compound	symmetry	functional	remark	excess enthalpy over a mechanical mixture of Cmcm Nb2In and Cmcm Hf2In [meV per atom]
Hf-Nb-In compound Hf7NbIn4	Cm	r2SCAN	doubtful: the cell and its end members may not have kept one structure	-0.584
Hf-Nb-In compound HfNb3In2	P1	MACE-MPA-0 (machine-learned potential)	doubtful: the cell and its end members may not have kept one structure	8.765